[PBE+D3(BJ)] W2Mo2S7Se (space group Pm), sheet, 2 layers: mean distance to the closest neighbouring atom = 2.413 Å, vertical height h between the lowest and highest atoms = 9.455 Å, average interlayer spacing = 6.119 Å
[PBEsol] LaAu₂, thin (110)-oriented layer, about 8 Å thick, with Pd for the outermost Au: mean distance to the closest neighbouring atom = 2.752 Å, vertical height h between the lowest and highest atoms = 6.429 Å, d_NN between a substituted site and the rest of the film = 2.608 Å
[r2SCAN] GeSc2SeTe3 (space group Imm2), (010) surface, 11.6 Å film: mean distance to the closest neighbouring atom = 2.697 Å, slab thickness d between the centres of the outermost atoms = 9.237 Å, closest atom–atom distance = 2.533 Å
[PBEsol] Si₂CGe(112̄0) surface (space group P3m1), 6.8 Å film: mean distance to the closest neighbouring atom = 1.997 Å, slab thickness d between the centres of the outermost atoms = 6.784 Å, closest atom–atom distance = 1.825 Å
[PBEsol] rock-salt lead telluride(110) surface, 9.1 Å film: mean distance to the closest neighbouring atom = 3.032 Å, slab thickness d between the centres of the outermost atoms = 7.078 Å, closest atom–atom distance = 3.025 Å
[PBE] palladium, thin (001)-oriented layer, about 10 Å thick, with Ir for the outermost Pd: mean distance to the closest neighbouring atom = 2.711 Å, vertical height h between the lowest and highest atoms = 7.698 Å, d_NN between a substituted site and the rest of the film = 2.692 Å
[LDA] CrTiCN(110) surface (space group P4/mmm), 8.3 Å film (remark: doubtful): mean distance to the closest neighbouring atom = 1.967 Å, slab thickness d between the centres of the outermost atoms = 6.293 Å, closest atom–atom distance = 1.880 Å
[PBEsol] L12 PtNi3 (space group Pm-3m), (111) surface, 4.2 Å film: mean distance to the closest neighbouring atom = 2.476 Å, slab thickness d between the centres of the outermost atoms = 2.072 Å, closest atom–atom distance = 2.458 Å